Simulation summary

compound; symmetry; method; bulk modulus [GPa]
TiNbO4; No. 113; DFT-PBE; 207
cubic CsHgCl3; -; PET-MAD-S 1.6 (machine-learned potential); 31
TiNbCN; P4/mmm; DFT-PBEsol; 308
Cd4STe3; No. 25; Stillinger-Weber (force field); 46